Simulation summary

## Na2CdSTe(11-20) surface (P3m1), 4.6 Å film
PBEsol results
surface formation energy: 0.3 J/m2

## Y2Au2Bi (P4/mbm), (101) surface, 10.3 Å film
r²SCAN+rVV10 results
average DOS within approximately ±0.2 eV of the Fermi level: 0.554 states/eV per atom

## RbGaBiH (P3m1), Sn on the Bi site, 1 in 9
r2SCAN results
unit-cell edge length a: 4.479 Å
unit-cell edge length c: 6.402 Å
⟨d⟩ from the doped site to its 3 NNs: 2.702 Å
relative change in mean atomic volume: -0.117 %

## Ba4Mg5Y, (110)-oriented slab, about 12 Å thick (on the ordered crystal's own axes), with Ca for the outermost Ba
HSE06 results
E_vac − EF: 3.0 eV

## CdSnSeTe (R3m), nanosheet, 2 layers
r²SCAN+D3(BJ) results
cleavage energy: 0.3 J/m2

## LaPdAuGe2 (P4/nmm)
r2SCAN results
E_form: -0.8 eV per atom

## Fe2NiGa (F-43m), neutral Ga-on-Ni antisite, 32-atom cell
rev-vdW-DF2 results
average DOS within approximately ±0.4 eV of the Fermi level: 0.708 states/eV per atom
spin polarisation near the Fermi level: -28.40 %
total magnetization of the cell: 36.88 μ_B
largest single-site spin moment (m_max): 2.556 μ_B

## Ba3CaTe3Se (Amm2)
PBEsol+D3(BJ) results
remark: doubtful: it includes the strain energy of another functional's geometry
mixing enthalpy with respect to Cmmm Ba3CaSe4 and Cmmm Ba3CaTe4: 21.80 meV/atom